First-principles data

With r2SCAN+rVV10 with HSE06 band edges, we obtain for a selenium-site vacancy in W3Te2Se4 in #187 (site 2g at 0 0 0.25) (remark: further charges may be stable) an emission FWHM at 300 K for hole capture in charge state -1 of 0.18 eV.

With DFT (r2SCAN), we obtain for F on O's site next to Y on Ge's site in α-quartz GeO2 in P3121 a metastable charge-state transition level (2-/-) referenced to the VBM of 3.61 eV.

With hybrid DFT (HSE06), we obtain for the magnesium self-interstitial in Mg3TeO6 in #146 (remark: further charges may be stable) a charge-state transition level (0/2+) referenced to the VBM of 3.83 eV and a charge-state transition level (0/2+) under the CBM of 1.21 eV.

With DFT (r2SCAN), we obtain for the (110) surface of Ti2Rh6B in Fm-3m (ending in 2 Rh over Ti2Rh2B) a work function φ of 4.15 eV.

With r2SCAN with HSE06 band edges, we obtain for Tb on La's site in LaAsO4 in I41/a (in the growth that favours it most) (remark: further charges may be stable) a defect formation energy E^f for a mid-gap Fermi level of 0.33 eV.

With hybrid DFT (HSE06), we obtain for the complex formed by an oxygen-site vacancy and a zirconium-site vacancy in HfZrO4 in #7 (an ordered alloy) (remark: v_O–v_Zr(-6) may not be converged; shallow levels aren't counted) a min. stable charge state of -6 e.

With r2SCAN with HSE06 band edges, we obtain for the oxygen self-interstitial in scheelite-type SrMoO4 in #88 (in the growth that favours it most) (remark: further charges may be stable) a defect formation energy E^f for a mid-gap Fermi level of 2.55 eV.

With DFT (r2SCAN), we obtain for a neutral manganese-site vacancy in YbMn2Si2 in #139 (Mn-rich) an unrelaxed defect formation energy of 1.89 eV and a total moment difference (final − initial) of 3.4 μ_B.

Calculations on a nitrogen atom occupying an oxygen lattice site in brookite (TiO2) (site 8c at 0.18 0.51 0.35, in the growth that favours it most) with r2SCAN with HSE06 band edges (remark: further charges may be stable) yield a formation energy at the VBM for charge state +3 of -2.77 eV, a formation energy at the VBM for charge state +2 of -0.89 eV, a formation energy at the VBM for charge state +1 of 0.90 eV, a formation energy at the VBM for charge state 0 of 2.46 eV and a formation energy at the VBM for charge state -1 of 4.07 eV.

Calculations on the RhSbO4 (1 0 1) surface in #109 (top layer half a layer of Sb, then O, from the bulk band edges) with DFT (r2SCAN) yield an electron affinity of 4.56 eV.

With r2SCAN with HSE06 band edges, we obtain for an oxygen atom occupying a nitrogen lattice site in Ca(N3)2 in #70 (site 32h at 0.03 0.31 1.0) a number of unpaired spins in charge state +1 of 0.00, a number of unpaired spins in charge state 0 of 1 and a number of unpaired spins in charge state -1 of 0.00.

Calculations on an indium atom occupying a zinc lattice site in Ruddlesden-Popper K3Zn2F7 (in the growth that favours it most) with r2SCAN with HSE06 band edges yield a defect formation energy E^f for a mid-gap Fermi level of -0.06 eV.

With DFT (r2SCAN), we obtain for the (121) surface of PdU2S4 in Fdd2 (ending in U over 3 S and, on the other side, ending in S over Pd2US) a surface energy γ̄ (mean of top and bottom surfaces) of 0.77 J/m^2 and a mean tensile surface stress averaged over in-plane directions of 0.9 N/m.

Calculations on the Be3N2 (1 1 1) surface in #206 (top layer 3 Be, then 3 Be and 6 Be) with DFT (r2SCAN) yield a surface formation energy of 1.36 J/m^2.

With DFT (r2SCAN), we obtain for the SrPdGe2Si (0 0 1) surface in #107 (top layer Pd, then 2 Ge) a work function φ of 4.51 eV.

With DFT (r2SCAN), we obtain for the Sr2Ir4InSb3 (1 0 0) surface in #115 (top layer SrIr2Sb2, then SrIr2InSb and, on the other side, top layer SrIr2InSb, then SrIr2Sb2) a surface energy γ̄ (mean of top and bottom surfaces) of 0.89 J/m^2 and a mean tensile surface stress averaged over in-plane directions of 1.9 N/m.

Calculations on the GeAs2Se4 (0001) surface in #166 (top layer Se, then As, from the bulk band edges) with hybrid DFT (HSE06) yield an ionisation energy of 5.23 eV.

Calculations on a neutral iron-site vacancy in FeCuSb in #129 (Fe-rich) with DFT (r2SCAN) yield an unrelaxed defect formation energy of 0.74 eV and a total moment difference (final − initial) of -2.2 μ_B.

With r2SCAN with HSE06 band edges, we obtain for a nitrogen atom occupying an oxygen lattice site in CaGa2O4 in #14 (site 4e at 0.14 0.74 0.07, in the growth that favours it most) a formation energy at the VBM for charge state +3 of -1.43 eV, a formation energy at the VBM for charge state +2 of -0.48 eV, a formation energy at the VBM for charge state 0 of 2.40 eV and a formation energy at the VBM for charge state -1 of 5.33 eV.

Calculations on dilute-limit Mn incorporation in Ce2PtIn8 in #123 with DFT (r2SCAN) (remark: it replaces Pt; with a chemical potential of -2.02 eV for the replaced atom) yield a heat of solution ΔH_sol from the pure element of -0.23 eV.

With DFT (r2SCAN), we obtain for Mo2Ni9Zn in #123 a ΔH_f of -0.02 eV per atom.

With hybrid DFT (HSE06), we obtain for the oxygen self-interstitial in MgSb2O4 in #135 a charge-state transition level (0/2+) referenced to the VBM of 0.95 eV, a charge-state transition level (0/2+) under the CBM of 2.47 eV, a charge-state transition level (2-/0) referenced to the VBM of 2.27 eV and a charge-state transition level (2-/0) under the CBM of 1.15 eV.

Calculations on the Sc2MgO (10-14) surface in #166 (top layer Sc, then MgO) with DFT (r2SCAN) yield a surface formation energy of 1.03 J/m^2.

Calculations on the LuWO4 (1 1 -1) surface in #13 (top layer O, then 2 O, from the bulk band edges) with hybrid DFT (HSE06) yield an electron affinity of 3.34 eV.